Calculations on the (10-10) face of Hf1 P2 Sc1 [#166] (6.4 Å film) with MS0 yield a work function of 4.03 eV.
Calculations on Ag2 Cl3 Na1 [#139] with PBEsol yield a bulk modulus of 45 GPa.
Calculations on V4Ni2Pd [Cmmm] with HISS+SOC yield a calculated band gap of 0.00 eV.
Calculations on a neutral Y-on-Pt antisite in Y2PtAg [P4/mmm] (32-atom cell, from the pure elements) with PBEsol yield a formation energy of 3.24 eV.